Task: estimate the HISS+SOC result for monoclinic Al3As5Ga2 (space group Cm, No. 8).
Answer: theoretical minimum direct band gap 2.535 eV

Task: estimate the LDA result for orthorhombic Cd4SSe3 (space group Pmn21, No. 31) (pressurized to 3 GPa).
Answer: theoretical Eg 0.58 eV